formula & system & method & remark & initial-state O 1s core-level shift (CLS) from the mean O binding energy in the defect-free film [eV] & change in the atom's initial-state O 1s binding energy on introducing the defect [eV] \\
\hline
low-density amorphous InGaZnO$_4$ (5.53 g/cm³) & O atom (bonded to 1 In, 2 Ga and 1 Zn; 3.12 Å from the defect) at interstitial H (charge -1; as H on metal; nearest metals In at 1.9 Å, In at 2.0 Å, Zn at 2.2 Å, Ga at 3.2 Å and Zn at 3.3 Å) & r2SCAN meta-GGA & not checked against measurements; a learned potential made the glass; usually not the lowest form at this charge; without the cell's charged background, about 0.2 eV higher per unit of positive charge; with the core hole its sign may differ & 0.30 & -0.09 \\